Simulation summary

- Nb-for-Ta substitution in amorphous TaB2, averaged over sites: RPBE on r2SCAN geometries (remark: not checked against measurements; a learned potential made the glass; sites were chosen for an easy hop of the host's atom) binding energy to a neighbouring Ta vacancy (positive if they attract) 0.00 eV, barrier to hop into a neighbouring Ta vacancy 1.73 eV, activation energy of the vacancy hop relative to Ta's own (barrier difference less binding) -0.10 eV
- Cu (Fm-3m), solute element Co at the (100)-oriented free surface, surface: vicinal (9 -1 1), unreconstructed, step direction: [011], terrace width: 11.4 Å, line density: 1 Co per 7.6 Å of step, site: terrace center, top layer, substituting Cu: PBEsol (remark: converged only to about 0.04 eV) change in the work function from the clean surface's 0.05 eV
- monoclinic ZrO2 (P21/c), Ga on Zr's site next to a vacancy of O, charge 0, spin 1/2, on the O site with 3 Zr at a mean 2.09 Å, about C1 symmetry, nucleus: Zr with 6 O at 2.04 to 2.26 Å, with the most spin: DD-PBE0 on HSE06 geometries (remark: hardly checked against measurements for such a metal; this charge is never the stable one; much of the isotropic part may be the PAW potential's error; the isotropic part is numerically unsure by about 3 MHz; the orbital term is left out, and may be large; the isotropic part lacks core polarization) isotropic ⁹¹Zr hyperfine coupling a -74.1 MHz
- bilayer model 2 of a-SiO2 on top of a-InGaZnO4, Zn atom (bonded to 3 O at 1.94 to 2.01 Å and 1 N at 2.01 Å; bonded to the added N; 2.3 Å into the amorphous InGaZnO4 from the interface) at N on O's site with added H (charge +6; 0.2 Å into the amorphous InGaZnO4 from the interface) in a stack: HSE06 (remark: one small model of the interface; includes a wider rearrangement of the stack; an unsure alignment) intrinsic-atomic-orbital (IAO) charge of Zn (ground state) 1.52 e
- (Mg, Nb)-codoped t-HfO2 (P42/nmc) with dopants on 3.12% and 6.25% of cation sites, respectively, stress-free, Hf29Nb2MgO64 SQS supercell, one configuration: r2SCAN+rVV10 effective coordination number of O 3.2, mean bond length of O 2.117 Å
- amorphous SiO2 with a surface OH density of 4.1 nm⁻², band of the scissor of CH2 bonded to C and Si (one mode per cell) at the reacting site before the step O-H* + O-Si(nPr)Cl2* → (O)2Si(nPr)Cl* + HCl (earlier: Si(nPr)Cl3 binds at O-H and loses Cl as HCl), 1.5 nm² supercell: rev-vdW-DF2 (remark: such values missed their lab check in r2SCAN+rVV10; one small patch, and a learned potential made the glass) harmonic wavenumber 1379 cm-1
- polar orthorhombic HfO2 (space group Pca2_1) with 6.25% of the cations replaced by La and 6.25% by Nb, biaxially strained (+2%) (001) film, single Hf28La2Nb2O64 SQS, coherent polarization reversal by exchange of the polar and nonpolar spacer layers: LDA (remark: the same calculation in r2SCAN+rVV10 missed its lab check; real films switch at far lower fields) intrinsic coercive field from the path's steepest slope (forward) 29.0 MV/cm, intrinsic coercive field from the path's steepest slope (backward) 26.9 MV/cm
- wurtzite ZnO, vacancy-S pair (V(Zn)–S(O)), defect charge 0, Cs point symmetry: HSE06 at r2SCAN's lattice bond length S-O (at the defect) 1.726 Å
- Si(100)-(2×1):Br with one Br on each dimer atom, etch step (*Si)2(*SiBr)SiBr + Cl(g) → (*Si)2SiBrCl + *SiBr• (Cl• breaking the Si-Si dimer bond), surface unit cell of 1.18 nm²: transition-state theory on HSE06-D3(BJ)//r2SCAN+rVV10 with a ωB97M-V cluster correction (remark: r2SCAN+rVV10 missed its lab check on barriers; a barrierless path may exist; semilocal DFT tends to lower or remove radicals' barriers; without the halogen atom's spin-orbit coupling) log10 of the rate of crossing the barrier in s⁻¹ (from the gas at 1 Torr, per free site, 25 °C) 0.2, log10 of the rate of crossing the barrier in s⁻¹ (from the gas at 1 Torr, per free site, 250 °C) 2.0, log10 of the rate of crossing the barrier in s⁻¹ (from the gas at 1 Torr, per free site, 600 °C) 3.0
- aqueous oxidation of the Si-As bond of SiF3-AsH2 (a cluster model of arsenic-doped silicon) by HO2⁻, 3 additional explicit water molecules, 1 M etchant, stepwise oxidation: LC-ωPBE-D3(BJ)/SMD//B3LYP-D4 (remark: this method missed its lab check) Gibbs energy barrier at 25 °C (largest rise from the reactants or any minimum reached first) 65.8 kJ/mol, log10 of the Eyring rate per bond in s⁻¹ (25 °C, 1 mol/L of etchant) 1.3
- planar-constrained hexagonal h-GaN with 33.3% of the cations replaced by Lu, film constrained in plane to the (0001) net of the wurtzite phase, equibiaxial strain 0%, alloy modeled by one Ga32Lu16N48 SQS: HSE06 on r2SCAN+rVV10 geometries (remark: this method missed its lab check) theoretical band gap (counting any defect levels) 2.71 eV
- diamond-cubic Ge (Fd-3m), Ga on Ge's site next to N on Ge's site, in its lowest form at each charge: HSE06 transition level above valence band (-1/-2) 0.69 eV, pressure coefficient of the transition level's height above the valence band (-1/-2) 31 meV/GPa, pressure coefficient of the transition level's depth below the conduction band (-1/-2) 20 meV/GPa